Computed values

TiNb2N3 [P63/mmc] by HSE06 hybrid DFT => electronic density of states near the Fermi level (within about 0.4 eV) 0.268 states/eV per atom
Rb2LiBi [Cmcm], -2% biaxial strain in the (001) plane by vdW-DF-C09 => lowest q = 0 optical phonon frequency ν_opt (minus sign if imaginary) 41.76 cm-1